Simulation summary

Q: What does r2SCAN with spin-orbit coupling, ΔSCF scaled to measurement give for Na2HfO3 (C2/m)?
A: The A-band excitation energy of Bi(III) is 3.84 eV.

Q: What does r2SCAN with spin-orbit coupling, ΔSCF scaled to measurement give for Na3ScBr6 (P-31c) (ion: Bi3+)?
A: The A-band excitation energy of Bi(III) is 3.18 eV.

Q: What does r2SCAN with spin-orbit coupling, ΔSCF scaled to measurement give for double perovskite Cs2NaScCl6?
A: The A-band excitation energy of Bi(III) is 3.91 eV.